Simulation summary

compound, case, functional, "Q_Bader(Ho), mean [e]", "Q_Bader(Zr), mean [e]", "Q_Bader(O), mean [e]"
monoclinic (P21/c) ZrO2 with Ho on 6.25% of the cation sites and compensating vacancies on 1.56% of the O sites, "stress-free, one quasi-random Zr30Ho2O63 cell", r2SCAN+rVV10, 2.20, 2.68, -1.35